Calculated properties

Crystal  Space group  Theory  Result
LiBaCrF6  P21/c  r2SCAN+U  mean Bader basin volume (Li) 3.0 Å³; mean Bader basin volume (Ba) 23.5 Å³; mean Bader basin volume (Cr) 7.4 Å³; mean Bader basin volume (F) 14.4 Å³
LuSb2O4Cl  P4/mmm  r2SCAN  volume 15 Å³/atom